## Cd2Hg2SeS3 (C2)
HSE06 results
formation energy from the elements: -0.52 eV per atom

## Cs2LiAgThO4 (Cm)
LDA results
electron band mass: 0.66 m_e